Simulation summary

hydrolytic cleavage of the gallium–arsenic bond of the GaAs model compound Ga(OH)2(H2O)-AsH2 by H3O⁺ in aqueous acid (1 M etchant, +6 explicit H2O, hydrolytic cleavage) was studied in LC-ωPBE-D3(BJ)/SMD//B3LYP-D4 (remark: this method missed its lab check; the metal has fewer neighbors than in many solids, so may react far more easily than its film; the metal may hold too few waters; ωB97M-V's barriers on metals are below measured ones), where its Gibbs energy barrier at 25 °C (largest rise from the reactants or any minimum reached first) equals 67.3 kJ/mol and its log10 of the Eyring rate per bond in s⁻¹ (25 °C, 1 mol/L of etchant) equals 1.0.
gaseous NbF2Cl⁻ (quartet, anion of: chlorodifluoroniobium) was studied in ωB97M-V//ωB97X-D3(BJ) (remark: a ground state's spin is unsure), where its electronic energy of the doublet relative to the quartet equals 0.07 eV.
Within r²SCAN, an O atom (bonded to 1 Ga and 2 Zn; 2.58 Å from the defect) at interstitial H (charge -1; as H on metal; nearest metals Zn at 1.7 Å, In at 2.0 Å, Zn at 2.1 Å, Ga at 2.7 Å and Ga at 3.4 Å) in amorphous InGaZnO4 generated with a cooling rate of 270 K/ps (remark: not checked against measurements; a learned potential made the glass; usually not the lowest form at this charge; without the cell's charged background, about 0.2 eV higher per unit of positive charge; with the core hole its sign may differ) is found to have an initial-state O 1s binding-energy shift (relative to its element's mean in the defect-free film) of -0.19 eV and an initial-state O 1s binding-energy shift (relative to the same atom without the defect) of -0.09 eV.
The band of the C-C stretch of CH3 bonded to C (mixed with the wag of CH2 bonded to C and Si; one mode per cell) at the reacting site after the step Si-H* + Si(nPr)(OMe)3 → Si-Si(nPr)(OMe)2* + MeOH on Si(100)-(2×1), with one H on each dimer atom (1.2 nm² cell) was studied in GGA-PBEsol (remark: not checked against measurements; the product may have lower forms; rough, from few k-points), where its infrared intensity (per cell, summed over both in-plane directions) equals 17 km/mol.